First-principles data

Al2B2GaInP6 (P1, triclinic) by HSE06 (remark: doubtful: it includes the strain energy of another functional's geometry) → excess enthalpy over a mechanical mixture of Cm InAlBP3 and Cm GaAlBP3 7.558 meV/atom